Computed values

| Crystal | System | Method | Remark | Core-level Mo 3d5/2 binding energy (from the Fermi level, calibrated to one measured line) [eV] | Core-level Mo 3d5/2 binding-energy shift (relative to the substrate's own line) [eV] |
|---|---|---|---|---|---|
| clean Mo(110) surface | surface Mo atom (bonded to H and 10 Mo; level with the adsorbate-free surface's top heavy atom; one of 2 alike) beside reacted SiH3Cl (split into SiH2 (on Mo), H (on Mo) and Cl (on Mo)), coverage 0.89 per nm² | RPBE ΔSCF on r2SCAN+rVV10 geometries | its lab check passed, but had no case like this; other products may be lower | 227.73 | -0.16 |